{"formula": "PbGeS3", "sg": "P21/c", "case": "freestanding sheet, 1 ML", "xc": "rev-vdW-DF2", "ionization potential [eV]": 6.08}
{"formula": "hafnium(IV) nitride", "sg": "I-43d", "lab value": "Hf3N4 (cubic Th3P4 type, I-43d): band gap = 1.8 eV (nearly direct; spectroscopy combined with theory, soft X-ray spectroscopy)", "xc": "hybrid DFT (HSE06)", "computed widest gap near the Fermi level [eV]": 2.895, "computed gap between filled and empty levels [eV]": 2.895}
{"formula": "ruthenium diselenide(100) surface", "sg": "Pnnm", "case": "t_film = 4.9 Å", "xc": "DFT (PBE)", "mean distance to the nearest neighbour [Å]": 2.369, "distance between the film's outermost nuclei [Å]": 4.414, "shortest distance between two atoms [Å]": 2.356}
{"formula": "TaW2MoSe8", "sg": "Pmm2", "case": "neutral missing W atom (v_W) (site 1 of 2), 24-atom simulation cell", "xc": "PBE+D3(BJ)", "mean outward shift of the defect site's first shell of neighbours [Å]": 0.021, "largest shift of a host atom [Å]": 0.117}
{"formula": "BaSrZrRuO6", "sg": "F-43m", "xc": "revPBE", "volume [Å³ per atom]": 14.0}
{"formula": "yttrium niobate(001) surface", "sg": "P2/c", "case": "t_film = 7.9 Å", "xc": "DFT (PBEsol)", "ionization potential [eV]": 7.21}
{"formula": "willemite-II silicon nitride", "lab value": "Si3N4 (amorphous): band gap = 5.0 eV (approximate value)", "xc": "rSCAN", "computed widest gap near the Fermi level [eV]": 4.711, "computed gap between filled and empty levels [eV]": 4.711}
{"formula": "InGaSe2", "sg": "P63mc", "xc": "DFT (LDA)", "volume [Å³ per atom]": 26.1}